Computed values

Calculations on orthorhombic HfVB4 [Pbam] with HSE06 hybrid DFT yield a ΔEf of -0.84 eV per atom.